First-principles data

[r²SCAN] TiAl5(100) (Cmmm), thickness t = 7.9 Å: mean nearest-neighbor separation = 2.764 Å, film thickness measured between the outermost atomic centers = 6.186 Å, min. internuclear distance = 2.678 Å
[r²SCAN] dimanganese boride (Mn2B) (Fddd), (010) surface, thickness t = 3.5 Å: mean nearest-neighbor separation = 2.002 Å, film thickness measured between the outermost atomic centers = 2.912 Å, min. internuclear distance = 1.793 Å
[r²SCAN] Mo3InS3(0001) (P63/m), thickness t = 11.1 Å: mean nearest-neighbor separation = 2.538 Å, film thickness measured between the outermost atomic centers = 8.922 Å, min. internuclear distance = 2.423 Å
[r²SCAN] CaAuZn3 (Cmcm), (110) surface, 5.1 Å film: mean nearest-neighbor separation = 2.604 Å, film thickness measured between the outermost atomic centers = 3.094 Å, min. internuclear distance = 2.532 Å
[r²SCAN] Ag2Nb3Se6Te(010) (Amm2), thickness t = 10.2 Å: mean nearest-neighbor separation = 2.598 Å, film thickness measured between the outermost atomic centers = 8.696 Å, min. internuclear distance = 2.453 Å
[HSE] GeSiN2O (Cc), (010) surface, 11.3 Å film: mean nearest-neighbor separation = 1.677 Å, film thickness measured between the outermost atomic centers = 9.983 Å, min. internuclear distance = 1.603 Å
[r²SCAN] Sc4ZrRh5 (P4/mmm), (110) surface, 9.0 Å film: mean nearest-neighbor separation = 2.709 Å, film thickness measured between the outermost atomic centers = 7.077 Å, min. internuclear distance = 2.618 Å
[r²SCAN] MnPt2Zn8(010) (Immm), thickness t = 3.5 Å (remark: not the ground state): mean nearest-neighbor separation = 2.549 Å, film thickness measured between the outermost atomic centers = 2.694 Å, min. internuclear distance = 2.530 Å